Simulation summary

B2 MgAu, (110) face by RPBE -> DFT (RPBE) adsorption energy for Cl* -1.32 eV